{"compound": "Sc5Si3", "space_group": "P63/mcm", "system": "Mn substituting for Sc (15-fold site), 1 in 20", "method": "DFT-PBEsol", "lattice parameter a [Å]": 7.800, "length of lattice vector c [Å]": 5.727, "average distance from the impurity site to the 15 nearest atoms [Å]": 3.165, "relative change in volume per atom [%]": -1.463}
{"compound": "HgZn₂S₂Te", "space_group": "Imm2, #44", "system": "(100) surface plane, slab thickness = 8.0 Å", "method": "HISS+SOC", "remark": "doubtful: this k-mesh is coarse for a metal", "ionization potential (IP) [eV]": 6.28}
{"compound": "barite-type SrSO₄", "system": "(001) surface plane, slab thickness = 10.3 Å", "method": "HSEsol", "calculated band gap Eg [eV]": 6.85}
{"compound": "MgLa₂Pt₃Sn₄", "space_group": "C222, #21", "system": "substitutional Bi impurity at the Sn site (site 3 of 3), 1-in-12 replacement", "method": "hybrid DFT (HSE06)", "remark": "doubtful: it includes the strain energy of another functional's geometry", "substitutional energy [eV]": 0.17}